Calculated properties

amorphous InGaZnO₄ generated with a cooling rate of 3 K/ps, O atom (bonded to 2 In, 1 Ga and 1 Zn; to 2 In and 1 Ga without the defect; 3.98 Å from the defect) at an O vacancy (charge +2; the missing O was bonded to 1 In, 1 Ga and 2 Zn; nearest metals Zn at 2.1 Å, Zn at 2.2 Å, Ga at 2.2 Å, In at 2.3 Å and Ga at 2.9 Å)
functional: r2SCAN meta-GGA
remark: such values missed their lab check; a learned potential made the glass
quadrupole coupling C_Q of ¹⁷O: 4.64 MHz
field-gradient asymmetry η: 0.20